First-principles data

Compound & Symmetry & Case & Functional & Remark & Result \\
\hline
beta-WB & Cmcm & Al atom occupying a B lattice site, 1 in 14 & DFT (PBEsol) & - & electronic DOS in a window of about ±0.4 eV centered on the Fermi energy 0.381 states/eV per atom \\
zinc-blende SiGe & F$\bar{4}$3m & Na atom occupying a Si lattice site, 1 in 27 & vdW-DF-cx & - & maximum atom-resolved spin moment 0.218 μ_B \\
tetragonal TaY$_{4}$N$_{5}$ & I4 & - & DFT (r2SCAN) & - & unit cell dimension a 7.504 Å; c-axis lattice parameter 4.861 Å; ρ 7.360 g/cm3; average nearest-neighbor distance 2.226 Å; shortest interatomic distance 2.001 Å \\
rhombohedral Al$_{6}$GaN$_{3}$P$_{4}$ & R3m & neutral missing Al atom (site 5 of 6), 42-atom cell & DFT (r2SCAN) & - & mean radial displacement of the defect's first coordination shell (positive outward) -0.310 Å; largest atomic shift in the host crystal 0.338 Å \\
tetragonal IrMg$_{2}$Si$_{2}$ & P4/mbm & neutral Si interstitial, 40-atom cell, from the pure elements & hybrid DFT (HSE06) & doubtful: it includes the strain energy of another functional's geometry & formation energy 0.7 eV \\
Ca2TaPt3Si4 & P-4m2 & - & DFT (r2SCAN) & - & unit cell dimension a 4.111 Å; c-axis lattice parameter 10.59 Å \\
Ag2Zn8Ga & C2/m & (001) surface, 12.7 Å film & HISS & doubtful: it includes the strain energy of another functional's geometry & γ$_{surf}$ 0.9 J m⁻² \\
tetragonal ZnNiRhV & P4mm & (110)-oriented surface, 3.8 Å film & PET-OMat-S (machine-learned potential) & - & γ$_{surf}$ 2.0 J m⁻² \\
tetragonal Hg$_{3}$CdTe$_{4}$ & I$\bar{4}$2m & - & DFT (PBEsol) & - & atomic volume 35 Å^3/atom \\
K2TlBr3 & Immm & (010) surface, 9.8 Å film & DFT (PBEsol) & - & theoretical minimum vertical band gap 3.730 eV \\
tetragonal InPt$_{4}$P & P4/mmm & neutral missing P atom, 24-atom cell & DFT (r2SCAN) & - & mean radial displacement of the defect's first coordination shell (positive outward) -0.038 Å; largest atomic shift in the host crystal 0.038 Å \\
tetragonal SnIn$_{2}$Au$_{2}$Sb & P$\bar{4}$m2 & - & optB88-vdW & - & electronic DOS in a window of about ±0.4 eV centered on the Fermi energy 0.419 states/eV per atom \\
rhombohedral AuK$_{2}$Cs$_{3}$As$_{2}$ & R$\bar{3}$m & - & DFT (PBEsol) & - & CBM effective mass 0.21 m_e \\
Ga$_{2}$RaBr$_{6}$ & - & neutral missing Ra atom in a sheet, 36-atom cell & DFT (PBEsol) & - & CBM depth below vacuum 6.2 eV \\
Mn3Co2Pt2Ni5 & Pm & - & DFT (PBEsol) & - & unit cell dimension a 5.107 Å; cell length b 3.560 Å; c-axis lattice parameter 8.037 Å \\
monoclinic Ag$_{3}$ScP$_{2}$O$_{8}$ & C2/m & - & DFT (PBEsol) & - & orientationally averaged electronic relative permittivity ε$_{r}$,∞ 4.191; zero-frequency electronic refractive index (directional average) 2.047 \\
rhombohedral LuYO$_{3}$ & R$\bar{3}$ & (0001)-oriented surface, 14.9 Å film & HISS & - & theoretical minimum vertical band gap 4.158 eV \\
Ag3AsO4 & P-1 & N substituting for O (2-fold site), 1 in 16 & hybrid DFT (HSE06) & doubtful & net spin magnetic moment per cell 1 μ_B \\
VTaO4 & P21/c & (001) surface, 10.0 Å film & DFT (PBEsol) & - & γ$_{surf}$ 1.4 J m⁻² \\
PtSe2 & R-3m & - & PET-OMAD-S (machine-learned potential) & doubtful: it includes the strain energy of another functional's geometry & formation energy from the elements -0.4 eV atom⁻¹ \\
rhombohedral Pt$_{3}$Rh & R$\bar{3}$m & (11$\bar{2}$0)-oriented surface, 5.5 Å film & vdW-DF-cx & - & E$_{vac}$ − E$_{F}$ 5.2 eV \\
tetragonal InAgY$_{4}$ & P4/mmm & (110)-oriented surface, 7.5 Å film & HISS & doubtful: it includes the strain energy of another functional's geometry & γ$_{surf}$ 0.9 J m⁻² \\
monoclinic Nb$_{2}$Mg$_{2}$O$_{7}$ & C2/m & (010)-oriented surface, 8.7 Å film & DFT (PBEsol) & - & CBM depth below vacuum 3.4 eV \\
hexagonal Zn$_{4}$Ni$_{3}$ & P6$_{3}$/m & Au atom occupying a Zn lattice site (next to 9 Ni and 3 Zn), 1 in 16 & hybrid DFT (HSE06) & - & electronic DOS in a window of about ±0.4 eV centered on the Fermi energy 0.371 states/eV per atom \\